DFT results

## W4S3Se5 [P3m1], P3m1 order with 15% unlike pairs
PBE+D3(BJ) results
energy per atom referenced to the P3m1-ordered phase with 30% unlike pairs: 2.146 meV per atom